At the PBEsol (partly with r2SCAN force constants) + T-matrix and Boltzmann transport level, C on Al's site in wurtzite AlN (P63mc) (charge -1, C relaxed off the site, no free-carrier scattering, averaged over directions) (remark: the same calculation in r2SCAN missed its lab check on dopants that give free carriers; the defect's scattering is probably a little low) shows a threshold defect concentration (lowering the lattice thermal conductivity at 300 K by 10%) of 7.8e+18 cm⁻³ and a threshold defect concentration (lowering the lattice thermal conductivity at 300 K by 50%) of 1.1e+20 cm⁻³.
According to scalar-relativistic LDA, a neutral Ne atom interacting with a neutral Ta atom in vacuum (lowest state found, impact parameter b = 0, vs. Ecm) (remark: not checked against measurements; lacks spin-orbit coupling, which matters here) has a distance of closest approach (at 1 eV) of 1.915 Å, a distance of closest approach (at 3 eV) of 1.692 Å, a distance of closest approach (at 10 eV) of 1.439 Å, a distance of closest approach (at 30 eV) of 1.201 Å, a distance of closest approach (at 100 eV) of 0.934 Å and a distance of closest approach (at 300 eV) of 0.713 Å.
According to PBEsol on HSE06 geometries, N_i in α-quartz silica (P3221) (charge 0, spin 1/2, about C1 symmetry, nucleus: Si with 3 O at 1.60 Å and 1 N at 1.74 Å, 2.56 Å from the atom with the most spin) has a net spin on the atom (in its Voronoi cell) of 0.011 electrons.
According to DFT (r2SCAN), Y_Ge in diamond-cubic germanium (Fd-3m) (minimum-energy configuration at every charge state) has a relaxation volume (charge +1, Fermi level at the valence band top) of 14.8 Å³, a relaxation volume (charge +1, Fermi level at the conduction band bottom) of 22.3 Å³, a slope of the formation energy with tensile biaxial strain in the (001) plane (charge +1, Fermi level at the valence band top) of -86 meV/%, a slope of the formation energy with tensile strain under uniaxial stress along [110] (charge +1, Fermi level at the valence band top, minimum over orientations) of -108 meV/% and a slope of the formation energy with tensile strain under uniaxial stress along [110] (charge +1, Fermi level at the valence band top, maximum over orientations) of 23 meV/%.
According to DFT (r2SCAN), an O atom (bonded to 2 Ga and 1 Zn; 2.97 Å from the defect) at an O vacancy holding two H (charge +2; as one H on metal and a hydroxyl; the missing O was bonded to 2 In and 2 Ga; nearest metals Ga at 1.8 Å, In at 2.0 Å, Ga at 2.4 Å, In at 2.6 Å and In at 3.7 Å) in a-InGaZnO4 model prepared by cooling at 270 K/ps (remark: not checked against measurements; a learned potential made the glass; without the cell's charged background, about 0.2 eV higher per unit of positive charge; with the core hole its sign may differ) has an initial-state O 1s binding-energy shift (relative to its element's mean in the defect-free film) of 0.62 eV and an initial-state O 1s binding-energy shift (relative to the same atom without the defect) of 0.05 eV.
At the DFT (r2SCAN) level, wurtzite-type ZnO with cadmium substituted on 50% of the cation sites (fully relaxed, single Zn24Cd24O48 SQS) (remark: not checked against measurements; the gap is narrow, which makes responses unsure) shows a longitudinal sound speed along c at open circuit of 5.22 km/s.
At the r2SCAN+rVV10 on r2SCAN geometries level, an extra K atom in amorphous Al2SiO5 (charge +1, mean over cells) (remark: not checked against measurements; a learned potential made the glass; a lower path may be missing) shows a barrier to migrate 10 Å from its lowest site of 2.74 eV.
At the r2SCAN-D4/SMD//B3LYP-D4 level, Si–Si bond rupture in aqueous medium with HF as the etching species (silicon represented by the cluster Si(SiH3)F2–SiH3) (6 additional explicit water molecules, 1 M etchant, associative pathway, not the lowest path found) (remark: this method missed its lab check) shows a Gibbs energy barrier at 25 °C (largest rise from the reactants or any minimum reached first) of 74.3 kJ/mol.
At the HSE06 on r2SCAN+rVV10 geometries level, rock salt GaN with Ca on 16.7% of the cation sites and Hf on 16.7% of the cation sites (stress-free, one quasi-random Ga32Ca8Hf8N48 cell) (remark: the same calculation in r2SCAN+rVV10 missed its lab check) shows an energy relative to the wurtzite phase of 395.6 meV per formula unit.
According to a collision-limit estimate on ωB97M-V//PBE0-D3(BJ), the gas-phase reaction LaCp2(NHtBu) → LaCp2 + NHtBu (remark: not checked against measurements) has a log10 of an upper bound on the high-pressure rate constant in s⁻¹ (200 °C) of -22.6, a log10 of an upper bound on the high-pressure rate constant in s⁻¹ (300 °C) of -15.3 and a log10 of an upper bound on the high-pressure rate constant in s⁻¹ (400 °C) of -10.1.
At the ωB97M-V/SMD//B3LYP-D4 level, the aqueous cleavage of the Ga-As bond of GaCl2(H2O)-AsH2 (a cluster model of GaAs) by HF (3 further explicit waters, etchant at 1 mol/L, a path on which the metal first binds the new group) (remark: this method missed its lab check; the change with temperature is unreliable; the metal has fewer neighbors than in many solids, so may react far more easily than its film; the metal may hold too few waters; ωB97M-V's barriers on metals are below measured ones) shows a Gibbs energy barrier at 80 °C (largest rise from the reactants or any minimum reached first) of 60.3 kJ/mol and a log10 of the Eyring rate per bond in s⁻¹ (80 °C, 1 mol/L of etchant) of 3.9.
According to rev-vdW-DF2//r2SCAN+rVV10, thiophene adsorbed on clean Ru(0001) (surface cell area 1.01 nm²) (remark: this method missed its lab check on desorption) has a molecular adsorption energy (negative if bound) of -2.62 eV.
According to transition-state theory on rev-vdW-DF2//r2SCAN+rVV10, the reaction O-H* + HfCl4 → O-HfCl3* + HCl at a full inhibitor layer of bis(dimethylamino)dimethylsilane (bound by SiMe2(NMe2)2 + H* → SiC4H12N* + C2H7N; 2.3 per nm²) on monoclinic ZrO2(-111), hydroxylated (4.5 bridging OH per nm²) (supercell area 1.33 nm², p_gas = 10 Pa) (remark: not checked against measurements; a higher saddle may lie on the way; from a constrained structure, not a true saddle; the reference layer relaxed to a lower form; the true top may be higher; with estimated vibrations) has a Arrhenius activation energy of the reaction from the adsorbed state (250 °C) of 2.82 eV, a log10 of the rate constant of the reaction from the adsorbed state in s⁻¹ (250 °C) of -14.8 and a log10 of the reaction probability per collision (250 °C) of -29.4.
According to RPBE//r2SCAN+rVV10, the reaction Sb (second layer) + Ge (top layer) → Sb (top layer) + Ge (second layer) (direct exchange between the top two layers; the two bonded atoms swap places directly, with no adatom or vacancy to help) on clean germanium (001) surface with a 2×1 reconstruction (2.56 nm² supercell) (remark: not checked against measurements; a bare dimer is flat rather than buckled in some state; the reference surface relaxed to a lower form) has an activation barrier of 0.79 eV, a reverse barrier of 1.30 eV and an overall barrier (largest rise from any state to a later one) of 1.01 eV.
According to r2SCAN+rVV10, Ga/Ta co-substituted Pca2₁ Hf0.5Zr0.5O2 (Ga on 6.25% of cation sites, Ta on 6.25% of cation sites) (zero external stress, single Hf14Zr14Ga2Ta2O64 SQS cell, concerted ferroelectric switching by O migration across the cation layers via Pbcm) has a volume per cation site (at the transition state) of 32.30 Å³ and a calculated band gap (at the transition state) of 4.22 eV.
According to ωB97M-V//ωB97X-D3(BJ), anion dissociation (SO2F2⁻ → SO2F⁻ + F, gas phase) (remark: not checked against measurements) has a dissociation energy at 0 K of 1.86 eV.
At the RPBE//r2SCAN+rVV10 level, the reaction SnCl3* → SnCl2* + Cl* (decomposition of an adsorbed fragment; the group's Cl moves to a surface Si atom that is three or more bonds from its site, and its Sn atom bonds to a surface Si atom that is three or more bonds from its site) at the two atoms of one dimer (Si-SnCl3 and Si-Cl) on Si(001) 2×1 surface without co-adsorbates (2.36 nm² supercell) (remark: r2SCAN+rVV10 missed its lab check on barriers; a higher saddle may lie on the way; the saddle covers only a later part of the step; the surface rearranged as it relaxed) shows an activation barrier (from the start of the path) of 0.05 eV, a reverse barrier of -0.02 eV and an overall barrier (largest rise from any state to a later one) of 0.06 eV.
At the PBEsol ΔSCF on r2SCAN+rVV10 geometries level, a surface Hf atom (bonded to 5 O, and to F of the adsorbate; 1.2 Å below the adsorbate-free surface's top heavy atom) beside reacted WF6 (split into F5W (on Hf and O) and F (on Hf)) on HfO2(-111) (monoclinic, clean surface) (surface coverage 0.76 nm⁻²) (remark: its lab check passed, but had no case like this; other products may be lower; less sure for a transition metal in a compound) shows a core-level Hf 4f7/2 binding-energy shift (relative to the substrate's own line) of 0.42 eV.
According to r2SCAN+rVV10, the reaction InCl3(TMEDA)* + 3 H* (on O) → In vacancy holding 3 H + InCl3(TMEDA)(g) (TMEDA = tetramethylethylenediamine) at a top In atom (originally bonded to 5 O) on bare bixbyite In2O3(111) (1.78 nm² cell) (remark: not checked against measurements; a state may be metastable; the last uptake includes an O atom's return to its site) has a desorption energy of the etch product of 3.12 eV.
According to ωB97M-V/SMD//B3LYP-D4 with no outer waters, aqueous [Fe(C6H4O2)(OH)(H2O)3] (distorted octahedral, sextet, ligand bound by 2 phenolic O; ligand, in any protonation state: catecholate) has a HOMO energy of -7.459 eV, a LUMO energy (may be a diffuse state) of -0.627 eV, a continuum solvation energy of -202.2 kJ/mol and a dipole moment of 16.82 D.
At the r2SCAN+rVV10 level, wurtzite AlN with 8.33% Zn and 8.33% Si on the cation sublattice ((0001) film, biaxial strain ε = +2%, one quasi-random cation arrangement in an Al40Zn4Si4N48 cell) (remark: not checked against measurements) shows a static permittivity perpendicular to c (at fixed strain) of 8.55 and a static permittivity along c (at fixed strain) of 9.94.
According to scalar-relativistic ωB97M-V, a neutral Ru atom interacting with a neutral Re atom in vacuum (zero of energy at infinitely separated atoms, lowest electronic state obtained) (remark: not checked against measurements) has an interaction energy (0.8 Å apart) of 653.2 eV, an interaction energy (0.9 Å apart) of 383.0 eV and an interaction energy (1 Å apart) of 227.3 eV.
According to DFT (r2SCAN), oxygen vacancy (V_O) close to the interface between amorphous ZrO2 and amorphous Al2O3 (at a depth of 0.9 Å in amorphous Al2O3 from interface 1, with 2 Al and 1 Zr nearest neighbors) (remark: one site in one model; a metastable level in HSE06; includes a wider rearrangement of the stack; not converged with the cell's size; a lower structure may be missing; the same calculation in HSE06 missed its lab check) has a transition level above valence band of amorphous ZrO2 (+2/+1) of 3.56 eV.
At the r2SCAN+rVV10 level, a C atom (in C4H12N2Si; bonded to 3 H and N; one of 4 alike) of reacted SiH2(NMe2)2 (split into C4H12N2Si (on Al and Ru) and 2 × H (on Ru)) on bare RuAl(110) (coverage 1.00 per nm²) (remark: other products may be lower) shows a shortest bond length C-H of 1.09 Å, a longest bond length C-H of 1.10 Å, a bond length C-N of 1.46 Å and a height above the adsorbate-free surface's top heavy atom of 4.0 Å.